{"formula": "Sn6S2SeTe3", "sg": "No. 47", "xc": "r²SCAN", "V/N [A^3/atom]": 29.1}
{"formula": "Ti-Ta-Ag-Cu compound Ti2Ta2AgCu5", "sg": "No. 99", "xc": "r²SCAN", "V/N [A^3/atom]": 14.6}